HSE06+D3 run on Li9NS3 (Pm-3m) finished: theoretical least direct gap = 3.49 eV, density = 1.91 g/cm³, energy above competing phases = 0 meV/atom
r2SCAN+U run on V3TiO8 (P1) (remark: without scattering by spins) finished: lattice thermal conductivity along a at 300 K by the Boltzmann equation in r2SCAN+U = 8.15 W/(m K), lattice thermal conductivity along b at 300 K by the Boltzmann equation in r2SCAN+U = 6.74 W/(m K), lattice thermal conductivity along c at 300 K by the Boltzmann equation in r2SCAN+U = 6.26 W/(m K), lattice thermal conductivity in its best direction at 300 K by the Boltzmann equation in r2SCAN+U = 8.21 W/(m K), mean lattice thermal conductivity with one isotope of each element at 300 K by the Boltzmann equation in r2SCAN+U = 7.07 W/(m K)
Boltzmann equation in the hybrid HSE06, with Mg's mass set to 112.4 run on chalcopyrite MgSiAs2 (I-42d), temperature: 300, mass of: Mg, mass: 112.4 finished: mean lattice thermal conductivity at 300 K by the Boltzmann equation in HSE06, with one element's mass changed = 10.11 W/(m K), lattice thermal conductivity in its best direction at 300 K by the Boltzmann equation in HSE06, with one element's mass changed = 10.50 W/(m K), lattice thermal conductivity in its worst direction at 300 K by the Boltzmann equation in HSE06, with one element's mass changed = 9.35 W/(m K), ratio of the best direction's lattice thermal conductivity to the worst's at 300 K by the Boltzmann equation in HSE06, with one element's mass changed = 1.12, mean lattice thermal conductivity with one isotope of each element at 300 K by the Boltzmann equation in HSE06, with one element's mass changed = 10.56 W/(m K), mean width of the phonons, as a share of their frequency, at 300 K by the Boltzmann equation in HSE06, with one element's mass changed = 0.73 %
r2SCAN run on PtLa2Si2 (C2/m) finished: density = 7.40 g/cm³, energy above competing phases = 16 meV/atom, cohesive energy = 5.64 eV/atom, states at Fermi level = 0.44 per eV per atom
r2SCAN run on Tb2CN3Br (Cmmm) finished: formation energy = -1.5 eV per atom
r2SCAN, Reuss's bound at 300 K run on D03-ordered AlFe3 finished: Reuss bulk modulus at 300 K by r2SCAN = 143.5 GPa [measured: bulk modulus 136 GPa (298 K, isothermal)]
Meep, on r2SCAN with the gap of HSE06 run on CoY3O6 (R-3) finished: wire-grid extinction ratio at 193 nm = 28.6 dB, wire-grid transmittance at 193 nm = 30 %
r2SCAN+rVV10 run on KCu2VS4 (Ama2) finished: shear modulus = 14 GPa, Young's modulus = 36 GPa
r2SCAN run on OsZrSi (Pnma) finished: root-mean-square Fermi velocity = 2.21 10⁵ m/s, plasma frequency along a = 0.79 eV, plasma frequency along b = 0.81 eV, plasma frequency along c = 1.16 eV
isotropic Eliashberg theory in PBEsol run on ordered ScSe0.75S0.25 (Cmmm) finished: superconducting temperature by isotropic Eliashberg theory = 0.9 K
r2SCAN+rVV10 run on kravtsovite (Ag2PdS), (310) surface finished: work function = 4.5 eV
r2SCAN run on MgAg2GeO4 (Pc), spin polarization neglected finished: volume = 14 Å³ per atom
r2SCAN+rVV10 run on BeCd4S5 (I-4) finished: formation energy = -0.9 eV per atom
HSE06 run on GaBiO4 (Cmmm) finished: theoretical band gap = 1.1 eV
PBEsol, for the best-conducting or the mean polarisation run on BiNbTi2 (P42/mmc), wavelength: 633, thickness: 10 (remark: above a zero of ε1 at 1.13 eV that is too damped to count) finished: energy of the lowest plasmon for the best-conducting or the mean polarisation = 17.80 eV
r2SCAN run on PtGaGe (Pnma) finished: density = 11.22 g/cm³, energy above competing phases = 201 meV/atom, cohesive energy = 4.42 eV/atom, states at Fermi level = 0.40 per eV per atom
r2SCAN+rVV10 with independent particles and HSE06's gap, at 589 nm run on BeLi2SiS4 (Pc) finished: birefringence at 589 nm, if that lies below the direct gap = 0.016, refractive index at 589 nm, if that lies below the direct gap = 2.17
r2SCAN+rVV10 run on GaAlSb2 (P-4m2) finished: static dielectric constant = 14
PBEsol, with the gap widened to HSE06's run on BeGeN2 (Pna21) finished: electronic permittivity with the gap widened to HSE06's = 4.7, static permittivity with the gap widened to HSE06's = 9.0
r2SCAN+D4 run on P4S3 (Pnma) finished: volume = 25 Å³ per atom
r2SCAN with the coupling to phonons run on Sc3Er2S6 (C2/m) finished: Sommerfeld coefficient γ in r2SCAN = 15.23 mJ/(mol K²)
r2SCAN+rVV10 run on Bi2Pd3Cs2 (C2/m) finished: bulk modulus = 35 GPa
r2SCAN run on Sn2GaY5 (I4/mcm) finished: largest atomic moment = 0.37 μB, magnetisation = 0.15 T, size of the spin polarisation at Fermi level = 52 %, lead of parallel spins over the best other order = 16 meV per magnetic atom
anisotropic Eliashberg theory in r2SCAN run on B2 InY finished: superconducting temperature by anisotropic Eliashberg theory in r2SCAN, with any correction for spin-orbit coupling = 0.0 K